Computed values

compound & symmetry & case & method & remark & result \\
\hline
unsupported (001) nanosheet comprising 6 cationic layers of orthorhombic Pca21-Hf0.5Zr0.5O2 & - & polar axis c, Hf and Zr in alternate planes, in-plane lattice relaxed, with areas as cut, with 1 × (OH⁻ added on the positive face and H⁺ added on the negative face) per 26 Å² cell & HSE06 on r2SCAN+rVV10 geometries & not checked against measurements; sensitive to the arrangement of H; the k-mesh can miss a band edge & ionization potential (IP) on the positive-polarization side 7.29 eV; IE of the P⁻ face 7.04 eV; electron affinity of the positive polar surface 2.18 eV; Eea (negatively polarised face) 1.93 eV; calculated bandgap (counting any surface states) 5.1 eV \\
amorphous SiO2 with 4.1 OH per nm² & - & reaction O-[C5H13O2Si]* + Ru(EtCp)(dmpd) → O-Ru(EtCp)* + [C5H13O2Si]dmpd (Ru(EtCp)(dmpd) = (2,4-dimethylpentadienyl)(ethylcyclopentadienyl)ruthenium) at a full inhibitor layer of trimethoxy(propyl)silane (bound by Si(nPr)(OMe)3 + H* → SiC5H13O2* + CH4O; 2.8 per nm²), 1.45 nm² cell, gas at 10 Pa & transition-state theory on rev-vdW-DF2//r2SCAN+rVV10 & not checked against measurements; a structure isn't fully relaxed; from a constrained structure, not a true saddle; one patch of a glass that a learned potential made; the slab has a lower form; with estimated vibrations & log10 k_fwd (k_fwd in s⁻¹, adsorbed reactant) at 250 °C -40.2 \\
the gas-phase dissociative electron attachment e⁻ + TaH2F2 → TaH2F + F⁻ & - & - & r2SCAN-D4//ωB97X-D3(BJ) & not checked against measurements & Eth (thermochemical, 0 K) 3.42 eV \\
a-Al2O3 with a surface OH coverage of 7.2 per nm² & - & reaction [C2H5O]* + HfCl4 → Cl* + [C2H5O]HfCl3 at a full inhibitor layer of ethanol (bound by EtOH + OH* → C2H5O* + H2O; 5.4 per nm²), less one molecule per cell,, surface cell area 1.11 nm² & HSE06-D3(BJ)//r2SCAN+rVV10 & not checked against measurements; from a constrained structure, not a true saddle; one patch of a glass that a learned potential made; the products lie above the transition state; the slab has a lower form & transition-state energy relative to the separated reactants -0.46 eV \\
nitrogen ingress at the (111) face of rhodium & - & weakest-bound of 3 N adatoms per supercell (5.3 atoms/nm²), from its preferred subsurface site in the top 2.15 Å to its preferred site 2.15 to 4.3 Å below the surface, others still adsorbed & BEEF-vdW on rescaled rev-vdW-DF2 geometries & not checked against measurements & Ea (overall, without ZPE) 1.92 eV \\
non-defect Ga-O bond near the interface of a-InGaZnO4 covered by a-Al2O3 & - & 2.3 Å into the amorphous InGaZnO4 from interface 1, total charge 0, reaction: among the atoms of Ga-O + H2, a step that breaks Ga-O, In-O, In-O, In-O, Zn-O, Zn-O, Zn-O, O-Al and H-H and forms In-O, In-O, Zn-O, Zn-H, Zn-O, O-H and O-Al & DFT (r2SCAN) & one path at one site in one model; may include a change elsewhere in the stack; not checked against measurements & energy of the initial state with respect to the neutral site plus free H2 0.48 eV; final-state energy on the reaction path, measured from the unreacted neutral site and isolated H2 1.16 eV \\
unsupported (101) nanosheet comprising 12 cationic layers of orthorhombic Pca21-ZrO2 & - & polar axis along c, 1×2 supercell, 1 O²⁻ transferred from the negative to the positive surface per 74 Å² & one-shot HSE06 on r2SCAN+rVV10 orbitals and geometries & not checked against measurements; the k-mesh can miss a band edge & ionization potential (IP) on the positive-polarization side 7.40 eV; IE of the P⁻ face 6.81 eV; electron affinity of the positive polar surface 2.45 eV; Eea (negatively polarised face) 1.86 eV; calculated bandgap (counting any surface states) 5.0 eV \\
Cu2O(100) with 5.6 bridging OH per nm² (a model of copper's native oxide) & - & tetrakis(dimethylamido)zirconium adsorbed, 1.43 nm² cell & transition-state theory on HSE06-D3(BJ)//r2SCAN+rVV10 & not checked against measurements; includes a rearrangement of the surface & Arrhenius activation energy for molecular desorption (250 °C) 1.42 eV; log10(k_des/s⁻¹) for molecular desorption at 150 °C 6.2; log10(k_des/s⁻¹) for molecular desorption at 250 °C 9.4; log10(k_des/s⁻¹) for molecular desorption at 350 °C 11.6 \\
gaseous [ZnF2]2 & - & name: zinc difluoride dimer & r2SCAN-D4//ωB97X-D3(BJ) & not checked against measurements & adiabatic ionisation potential (AIP) for forming the rearranged cation 12.43 eV; electron affinity at the fixed neutral geometry 1.08 eV; adiabatic electron affinity (rearranged anion) 2.06 eV; vertical detachment energy of the rearranged negative ion 3.76 eV \\
HfO2 & Pca21 & Zr on Hf's site & G₀W₀@r2SCAN + r2SCAN relaxation energies & less sure for a partly filled d or f shell; the carriers may be the host's own; a charge may not be stable; the host's gap may be too narrow; not converged with the cell's size; not checked against measurements & (0/4-) defect level above the top of the valence band 5.79 eV \\
amorphous multicomponent oxide with In, Ga and Zn cations in a mole ratio of 4:2:3 & - & O atom (neighbours Ga at 1.81 Å (which has 4 O), Zn at 1.90 Å (4 O), Zn at 1.91 Å (4 O); 3.33 Å from the defect) at an O vacancy holding one H (charge +1; as H on metal; the missing O was bonded to 3 In and 1 Zn; nearest metals In at 1.9 Å, Zn at 2.0 Å, In at 2.5 Å, In at 3.1 Å and Zn at 3.5 Å) & r2SCAN ΔSCF & not checked against measurements; a learned potential made the glass; without the cell's charged background, about 0.2 eV higher per unit of positive charge & XPS chemical shift ΔEb of the O 1s level relative to its mean in the defect-free film -0.08 eV \\
clean Ru(0001) surface & - & inhibitor layer of (diethylamino)trimethylsilane (bound by SiMe3(NEt2) → SiC7H18N* + ½ H2), surface cell area 1.57 nm² & optB88-vdW//r2SCAN+rVV10 & r2SCAN+rVV10 missed its lab check on layers' densities and losses & reaction energy per additional molecule on increasing the coverage from 1.3 to 1.9 nm⁻² -1.03 eV \\